Computed values

r²SCAN predicts that SmNi2Ge2 (I4/mmm) has a formation energy of -0.73 eV/atom.

r²SCAN gives SrAg2BSe4 (I222) a states at the Fermi level of 0.36 per eV per atom.

r²SCAN predicts that Ba₃Cu₂Ge₄ (C2/m, no. 12) has a mean Bader basin volume (Ba) of 28.3 Å³, a mean Bader basin volume (Cu) of 20.7 Å³ and a mean Bader basin volume (Ge) of 28.2 Å³.

r2SCAN+rVV10 gives Rb2AgGdCl6 (Fm-3m) an energy above hull of 42 meV/atom, a cohesive energy of 3.84 eV/atom and a density of 3.61 g/cm³.